## orthorhombic YNiZn (Pmma, #51)
r2SCAN results
unscreened Drude ħω_p: 3.54 eV
lowest principal unscreened plasma frequency: 2.75 eV
lowest volume plasmon energy Ep: 13.79 eV
plasmonic FOM (−Re ε/Im ε) at 633 nm: 0.34
solar absorptance of an opaque sample: 36 %
visible light transmittance of a 10 nm film: 27 %

## tetragonal Ca2Pd3CuGe4 (P-4m2, #115)
r2SCAN results
ρλ product along the least favorable axis: 28.5 ×10⁻¹⁶ Ω m²

## K2PbNp3S8 (R3m)
r2SCAN+rVV10 results
maximum spin moment within an atomic sphere: 2.91 μ_B

## triclinic C16H13ClO3S (P-1, #2)
r2SCAN+rVV10 results
average atomic basin volume of carbon from Bader analysis: 10.5 Å^3
average atomic basin volume of hydrogen from Bader analysis: 6.4 Å^3
average atomic basin volume of oxygen from Bader analysis: 16.8 Å^3
average atomic basin volume of sulfur from Bader analysis: 6.9 Å^3
average atomic basin volume of chlorine from Bader analysis: 31.1 Å^3

## orthorhombic Y2IrP (Amm2, #38)
r2SCAN results
ε″ (interband, 3 eV): 15
ε″ (interband, 5 eV): 8.5

## rhombohedral Ba2Ti7O16 (R-3, #148)
r2SCAN results
band gap pressure coefficient: 11.3 meV/GPa
theoretical ∂Eg/∂(ln V): -2.28 eV
theoretical rate of change of the minimum vertical gap with the natural logarithm of volume: -2.28 eV
modulus of hydrostatic compression: 202 GPa

## trigonal RbLiSeF6 (P312, #149)
r2SCAN results
in-plane (ab) hole effective mass: 13 m₀
effective hole mass along the crystallographic c axis: 33 m₀

## monoclinic Cs2NpBr4Cl2 (C2/m, #12)
r2SCAN+rVV10 results
net magnetic moment μ: 0.00 Bohr magnetons per atom